Simulation summary

formula	space group	case	theory	result
V₂TaSn	Cmcm	-	r2SCAN meta-GGA	longest Ta bond length in the first coordination shell 3.344 Å
M'-yttrium orthotantalate	-	(010) in-plane biaxial strain of -0.5%	r2SCAN meta-GGA	longest Ta bond length in the first coordination shell 2.206 Å; strain component in the direction normal to (010) 0.482 %